{"formula": "1-methoxy-2-methyl-2-propanol adsorbed on bare Cu(111)", "case": "non-dissociative adsorption, θ = 1.14 nm⁻²", "xc": "r²SCAN+rVV10", "shortest O(adsorbate)-Cu(surface) bond length [Å]": 2.18, "largest change in C-O bond length on adsorption [Å]": 0.027}
{"formula": "BuPO3H2 adsorbed on bare Cu2O(111)", "case": "non-dissociative adsorption, θ = 0.81 nm⁻²", "xc": "r²SCAN+rVV10", "shortest O(adsorbate)-Cu(surface) bond length [Å]": 1.82, "r_min(H···O), hydrogen bond O–H···O with adsorbate as H donor [Å]": 1.62, "largest change in O-H bond length on adsorption [Å]": 0.052, "largest change in P-O bond length on adsorption [Å]": 0.046}